Computed values

Formula, Space group, Functional, Remark, Result
NiMgO₃, R-3, r²SCAN+U, -, energy of formation -1.7 eV per atom
AlCrO₄H₂, Pm, "HSE06, on the structure from r²SCAN+U, of the electrons alone, at long wavelengths", -, birefringence 0.035; refractive index 1.927
Cu₂Zn₃As₃O₁₂, P-1, r²SCAN+U, the magnetic order is undecided, largest atomic moment 0.67 μB; magnetisation 0.04 T; lead of parallel spins over the best other order 0.0 meV per magnetic atom
MgYNaF₆, P3, r²SCAN, -, shear modulus 45 GPa; Young's modulus 116 GPa